Simulation summary

* bare Ru(0001), N atom (in C8H24N4Ta; bonded to 2 C and Ta) of the adsorbed product of the step Ta(NMe2)5 → Ta(NMe2)4* + NMe2*, coverage 0.99 per nm²: RPBE ΔSCF on r²SCAN+rVV10 geometries (remark: its lab check passed, but had no case like this; the product may have lower forms; the hole is probably overscreened in this small cell; a charge-transfer final state, so the main line may lie higher) binding energy Eb of the nitrogen 1s level with respect to the Fermi energy after calibration to one experimental line 398.20 eV
* β-Si₃N₄(0001) (6.0 NH₂/nm², 6.0 NH/nm²), surface N atom (bonded to 2 H and Si, and to In of the adsorbate; donating 2 H bonds to N; 0.1 Å below the adsorbate-free surface's top heavy atom) beside intact adsorbed InCl3, coverage 0.67 × 10¹⁴ cm⁻²: HSE06 ΔSCF on r²SCAN+rVV10 geometries (remark: its lab check passed, but had no case like this) nitrogen 1s ionisation energy referred to the adsorbate-free surface's vacuum level after calibration against a single measured line 402.91 eV, N 1s binding energy shift relative to the substrate peak 2.47 eV
* clean AlN(101̄0) slab: HSE06 ΔSCF on r²SCAN+rVV10 geometries (remark: its lab check passed, but had no case like this) N 1s binding energy (interior line, about 4 Å deep, referenced to the vacuum level, calibrated to one measured line) 401.12 eV
* TiN(001)/amorphous Ta₂O₅/TiN(001) with an excess of 5.2 O atoms nm⁻², N atom (bonded to 5 Ti at 2.11 to 2.16 Å; in the electrode's outer plane) in a stack: LAK ΔSCF on r²SCAN geometries (remark: atoms' shifts narrowly missed their lab check; one small model of the interface) binding energy of the nitrogen 1s core level from the Fermi energy, calibrated using one experimental line 396.35 eV, N 1s CLS vs. mean BE inside the electrode -0.86 eV
* hydroxylated m-HfO₂(001) at a bridging OH coverage of 7.6 nm⁻², N atom (in C6H18HfN3; bonded to 2 C and Hf; one of 2 alike) of the adsorbed product of the step O-H* + Hf(NMe2)4 → O-Hf(NMe2)3* + HNMe2, coverage 0.95 × 10¹⁴ cm⁻²: HSE06 ΔSCF on r²SCAN+rVV10 geometries (remark: its lab check passed, but had no case like this; the product may have lower forms) nitrogen 1s ionisation energy referred to the adsorbate-free surface's vacuum level after calibration against a single measured line 402.48 eV
* (101) face of alpha-cristobalite (SiO₂) bearing 4.9 NH₂ groups per square nanometer, surface N atom (bonded to 2 H and Si, and to Hf of the adsorbate; donating an H bond to N; 0.4 Å below the adsorbate-free surface's top heavy atom) beside the adsorbed product of the step N-H* + Hf(NEtMe)4 → N-Hf(NEtMe)3* + HNEtMe, coverage 0.61 × 10¹⁴ cm⁻²: r²SCAN ΔSCF on r²SCAN+rVV10 geometries (remark: its lab check passed, but had no case like this; one of several forms of this termination; the surface is metastable, as it has a lower form; the product may have lower forms) nitrogen 1s ionisation energy referred to the adsorbate-free surface's vacuum level after calibration against a single measured line 403.30 eV
* amorphous HfO2 between TiN(001) electrodes with 5.2 more O per nm², added N atom (bonded to 1 Ti at 1.74 Å and 2 Hf at 2.14 to 2.75 Å; 2.1 Å into the amorphous HfO2 from the electrode's outer plane) at N on O's site (2.1 Å into the amorphous HfO2 from the electrode's outer plane) in a stack: PBEsol ΔSCF on r²SCAN geometries (remark: atoms' shifts narrowly missed their lab check; one small model of the interface; the stack has a lower, rebuilt form) binding energy of the nitrogen 1s core level from the Fermi energy, calibrated using one experimental line 395.37 eV, ΔBE of N 1s (reference: mean line inside the electrode, defect absent) -2.13 eV, N 1s core-level shift in the initial-state approximation, relative to the average for atoms inside the electrode in the absence of the defect -2.27 eV, contribution of final-state effects to the nitrogen 1s XPS shift from the mean peak position inside the electrode of the defect-free system 0.14 eV
* pristine W(110), N atom (bonded to 2 H and C, and to W of the surface) of intact adsorbed aniline, coverage 0.88 × 10¹⁴ cm⁻²: r²SCAN ΔSCF on r²SCAN+rVV10 geometries (remark: its lab check passed, but had no case like this) binding energy Eb of the nitrogen 1s level with respect to the Fermi energy after calibration to one experimental line 400.54 eV
* clean CoSi₂(111) surface with Si–Co–Si trilayer termination, N atom (in C6H18N3Sn; bonded to 2 C and Sn, and to Si of the surface; one of 2 alike) of reacted Sn(NMe2)4 (split into C6H18N3Sn (on Co and Si) and C2H6N (on Si)), coverage 0.91 × 10¹⁴ cm⁻²: r²SCAN ΔSCF on r²SCAN+rVV10 geometries (remark: its lab check passed, but had no case like this; other products may be lower) binding energy Eb of the nitrogen 1s level with respect to the Fermi energy after calibration to one experimental line 398.86 eV
* surface-hydroxylated (0001) α-Al₂O₃ (areal density of bridging OH = 15.3 nm⁻²), N atom (bonded to 2 C and Zr; accepting an H bond from O; one of 4 alike) of intact adsorbed Zr(NEtMe)4, coverage 0.73 × 10¹⁴ cm⁻²: HSE06 ΔSCF on r²SCAN+rVV10 geometries (remark: its lab check passed, but had no case like this) nitrogen 1s ionisation energy referred to the adsorbate-free surface's vacuum level after calibration against a single measured line 401.90 eV
* gaseous ethylenediamine, N atom (bonded to 2 H and C; N-C 1.47 Å), one molecule in free space: RPBE ΔSCF on r²SCAN+rVV10 geometries N 1s core ionization energy (vacuum-level reference, calibrated using one measured peak) 404.93 eV, N 1s XPS peak shift in binding energy, referenced to N with 3 bonded H neighbours in NH₃ vapour -0.59 eV
* 0.5 ML O(3-fold hollow)/Mo(110)-(2×1), N atom (bonded to 2 C, and to 2 Mo of the surface) of intact adsorbed pyridine, coverage 0.89 × 10¹⁴ cm⁻²: PBEsol ΔSCF on r²SCAN+rVV10 geometries (remark: its lab check passed, but had no case like this) binding energy Eb of the nitrogen 1s level with respect to the Fermi energy after calibration to one experimental line 399.38 eV
* clean TiN(100) slab, N atom (in C2H6N; bonded to 2 C, and to Ti of the surface) of the adsorbed product of the step SiMe3(NMe2) → SiMe3* + NMe2*, coverage 0.86 × 10¹⁴ cm⁻²: PBEsol ΔSCF on r²SCAN+rVV10 geometries (remark: its lab check passed, but had no case like this; the product may have lower forms; the hole is probably overscreened in this small cell) binding energy Eb of the nitrogen 1s level with respect to the Fermi energy after calibration to one experimental line 398.05 eV, N 1s binding energy shift relative to the substrate peak 0.62 eV
* bare Co(0001), N atom (in C6H18N3Si; bonded to 2 C and Si) of reacted SiH(NMe2)3 (split into C6H18N3Si (on Co) and H (on Co)), coverage 1.19 per nm²: RPBE ΔSCF on r²SCAN+rVV10 geometries (remark: its lab check passed, but had no case like this; other products may be lower; the hole is probably overscreened in this small cell) binding energy Eb of the nitrogen 1s level with respect to the Fermi energy after calibration to one experimental line 398.46 eV
* clean NiAl(110) slab, N atom (bonded to 2 C and Ti, and to Al of the surface; one of 2 alike) of intact adsorbed Ti(NMe2)4, coverage 1.08 × 10¹⁴ cm⁻²: PBEsol ΔSCF on r²SCAN+rVV10 geometries (remark: its lab check passed, but had no case like this) binding energy Eb of the nitrogen 1s level with respect to the Fermi energy after calibration to one experimental line 398.40 eV
* OH/H-terminated Si(100)-(2×1) (one of each per dimer, all OH on the same side of the dimer row), N atom (in C6H16HfN2; bonded to 2 C and Hf; one of 2 alike) of the adsorbed product of the step O-H* + O-Hf(NEtMe)3* → (O)2Hf(NEtMe)2* + HNEtMe (earlier: Hf(NEtMe)4 binds at O-H and loses NEtMe as HNEtMe), coverage 0.85 × 10¹⁴ cm⁻²: HSE06 ΔSCF on r²SCAN+rVV10 geometries (remark: its lab check passed, but had no case like this; the product may have lower forms) nitrogen 1s ionisation energy referred to the adsorbate-free surface's vacuum level after calibration against a single measured line 402.37 eV
* bare Rh(111), N atom (bonded to 2 C and Sn; one of 2 alike) of intact adsorbed Sn(NMe2)4, coverage 1.01 per nm²: PBEsol ΔSCF on r²SCAN+rVV10 geometries (remark: its lab check passed, but had no case like this; partly dissociated, with a bond stretched by over 18%; at best metastable, as a reacted form is lower) binding energy Eb of the nitrogen 1s level with respect to the Fermi energy after calibration to one experimental line 397.33 eV
* (0001) face of GaN with three quarters of its outermost gallium atoms bound to NH₂ and the remainder to NH₃, surface N atom (bonded to 4 Ga; 2.6 Å below the surface's top heavy atom; one of 12 alike): HSE06 ΔSCF on r²SCAN+rVV10 geometries (remark: its lab check passed, but had no case like this; the slab has an unscreened polarization field) N 1s core ionization energy (vacuum-level reference, calibrated using one measured peak) 401.02 eV
* amorphous InGa₃Zn₂O₈ with an amorphous HfO₂ overlayer, added N atom (bonded to 2 Ga at 1.86 to 1.88 Å, 1 Zn at 2.09 Å and 1 In at 2.16 Å; 6.2 Å into the amorphous InGa3Zn2O8 from the interface) at an O vacancy with added N (charge -1; 6.2 Å into the amorphous InGa3Zn2O8 from the interface) in a stack: PBEsol ΔSCF on HSE06 geometries (remark: atoms' shifts narrowly missed their lab check; one small model of the interface; includes a wider rearrangement of the stack) N 1s core level to amorphous InGa₃Zn₂O₈ VBM energy separation (calibrated to one measured peak) 395.52 eV
* (2×2) phase of fcc-site O on Ir(111) at 1/4 ML coverage, N atom (in C5H4N; bonded to 2 C, and to Ir of the surface) of reacted pyridine (split into C5H4N (on Ir and O) and H (on Ir)), coverage 0.98 × 10¹⁴ cm⁻²: RPBE ΔSCF on r²SCAN+rVV10 geometries (remark: its lab check passed, but had no case like this; other products may be lower) binding energy Eb of the nitrogen 1s level with respect to the Fermi energy after calibration to one experimental line 398.85 eV
* clean, distorted cubic TaN(100) surface, N atom (in N2; bonded to N, and to Ta of the surface) of reacted N2O (split into N2 (on Ta) and O (on Ta)), coverage 0.65 × 10¹⁴ cm⁻²: RPBE ΔSCF on r²SCAN+rVV10 geometries (remark: its lab check passed, but had no case like this; the thin slab distorts; the surface is metastable, as it has a lower form; the slab is probably too thin, so it may be 0.4 eV off; other products may be lower) binding energy Eb of the nitrogen 1s level with respect to the Fermi energy after calibration to one experimental line 399.98 eV, N 1s binding energy shift relative to the substrate peak 1.53 eV
* gaseous N,N'-diisopropyl-N'',N''-dimethylguanidine (Hguan), N atom (bonded to 3 C), one molecule in free space: RPBE ΔSCF on r²SCAN+rVV10 geometries N 1s core ionization energy (vacuum-level reference, calibrated using one measured peak) 404.63 eV, N 1s XPS peak shift in binding energy, referenced to N with 3 bonded H neighbours in NH₃ vapour -0.89 eV
* gaseous 1-dimethylamino-2-methyl-2-propanol (Hdmamp), N atom (bonded to 3 C), one molecule in free space: RPBE ΔSCF on r²SCAN+rVV10 geometries N 1s core ionization energy (vacuum-level reference, calibrated using one measured peak) 404.75 eV, N 1s XPS peak shift in binding energy, referenced to N with 3 bonded H neighbours in NH₃ vapour -0.77 eV
* gaseous tetrakis(isocyanato)silane (Si(NCO)4), N atom (bonded to C and Si; one of 4 alike), one molecule in free space: RPBE ΔSCF on r²SCAN+rVV10 geometries N 1s core ionization energy (vacuum-level reference, calibrated using one measured peak) 405.79 eV, N 1s XPS peak shift in binding energy, referenced to N with 3 bonded H neighbours in NH₃ vapour 0.27 eV
* bare C54-TiSi2(001), N atom (bonded to 2 H and N) of intact adsorbed N2H4, coverage 0.64 per nm²: RPBE ΔSCF on r²SCAN+rVV10 geometries (remark: its lab check passed, but had no case like this; the thin slab distorts; the surface is metastable, as it has a lower form) binding energy Eb of the nitrogen 1s level with respect to the Fermi energy after calibration to one experimental line 400.09 eV